Simulation summary

1. VNb2WSi4 (vanadium niobium tungsten silicide) [No. 47], at a pressure of 12 GPa: GGA-PBEsol volume 13.6 Å³ per atom